YAgSiS4 (P21/m)
functional: DFT-r2SCAN
hole effective mass along b: 0.74 m₀
hole eff. mass (4° from c): 1.1 m₀
effective mass of holes at 4° to the bc-plane normal: 4.7 m₀

YMgGe (I4/mmm)
functional: DFT-r2SCAN
remark: metallic, and in good metals electrons carry most of the heat
K/G: 1.27
longitudinal wave speed c_L: 5.60 km s⁻¹
shear-wave speed c_s: 3.47 km s⁻¹
Debye velocity: 3.82 km s⁻¹
Debye temperature θ_D: 405 K
minimum lattice thermal conductivity: 0.88 W/mK

YAu7Ga5 (Imm2)
functional: DFT-r2SCAN
g(E_F): 0.21 per eV per atom

CaBi2O4 (R3m)
functional: DFT-r2SCAN
m_e*: 0.65 m₀

Zr2Rh3Zn (P-3m1)
functional: DFT-r2SCAN
optical dielectric constant (real part, 633 nm): 4.3
dielectric loss factor ε″ at 633 nm wavelength: 13

Ti8WGa2 (C2/m)
functional: DFT-r2SCAN
g(E_F): 0.84 per eV per atom

ZrVIr (Imma)
functional: DFT-r2SCAN
bulk modulus: 217 GPa

MnPt6Sn (P4/mmm)
functional: DFT-r2SCAN
G: 70.6 GPa
Young's modulus: 191 GPa
ν: 0.36
mass per unit volume: 17.8 g/cm³
bulk modulus: 221 GPa
A^U: 0.32

Ti4Pd3Zn2 (P-3m1)
functional: DFT-r2SCAN
bandwidth of hyperbolic dispersion: 0.00 eV
mean ε2 over 800–2500 nm (interband only, no Drude term): 45

SrTeSe2 (P1)
functional: r²SCAN+rVV10 shifted to the HSE06 gap
calculated absorption onset relative to the band gap: 0.29 eV
direct absorption onset at α = 10 μm⁻¹: 1.36 eV
optical absorption coefficient for vertical transitions at a wavelength of 589 nm: 35 per μm
photovoltaic efficiency limit of a 0.5 μm film from direct optical transitions: 22.8 %

Y3AlC3 (Pmma)
functional: r²SCAN+rVV10
bulk modulus: 89 GPa

NbIrZn (P-62m)
functional: DFT-r2SCAN
heat of formation: -0.47 eV/atom

Cs2WBr4F2 (C2/m)
functional: r²SCAN+U+rVV10
largest spin magnetic moment in an atom-centered sphere: 0.87 μB

Fe2P2O7·2H2O (P21/c)
functional: r²SCAN+U
heat of formation: -1.84 eV/atom

CaSnSe2 (P4/mmm)
functional: DFT-HSE06
calculated band gap including spin-orbit coupling: 0.12 eV

MgCr2(PO4)2 (P-1)
functional: r²SCAN+U
3d-projected electron count per Cr site in the occupied bands: 4.4
chromium 3d band centre (filled states only, valence band top at zero): -2.01 eV
3p-projected electron count per P site in the occupied bands: 1.1
phosphorus 3p band centre (filled states only, valence band top at zero): -7.77 eV
2p-projected electron count per O site in the occupied bands: 5.1
oxygen 2p band centre (filled states only, valence band top at zero): -5.62 eV